Simulation summary

CaZnIn [P-62m, #189], (10-10) slab, 12.6 Å film by r2SCAN+rVV10 → density of states within about 0.2 eV of the Fermi level 0.483 states/eV per atom
PdNi3In6 [P3m1, #156], (11-20) slab, 4.4 Å film by HSE06 hybrid DFT → calculated band gap 0.00 eV